Formula; Space group; Functional; Remark; Result
ZnSeO3; Pnma; r2SCAN+rVV10; -; "hole self-trapping energy 0.42 eV; depth of the self-trapped hole's level 1.26 eV"
pyrochlore Ge₂O₇Y₂; Fd3̄m; an optimally tuned hybrid (PBE-based); -; "tuned share of exact exchange at short range 26.3 %; spread of the Wannier function that it's tuned on 1.01 Å²"
NaO₄RbSm₂; P6₃/mmc; DFT (r2SCAN); -; static permittivity that screens a point charge 15.3
chalcopyrite BeGeN₂; -; hybrid DFT (HSE06); -; magnetic moment 0.00 μB per atom
NiSi₃Y(131) surface; Cmmm; DFT (r2SCAN); on (131), with the saddle 0.29 eV below the gas; barrier to splitting gaseous H2 in r2SCAN 0 eV
FeGa₃O₆; Ia3̄; r2SCAN+U; -; formation energy -2.00 eV per atom
NdTaO4; C2/c; r2SCAN0; -; formation energy -3.56 eV per atom
Cs₂O₂Ra(0001) surface; R3̄m; r2SCAN+rVV10; -; surface energy 0.10 J/m²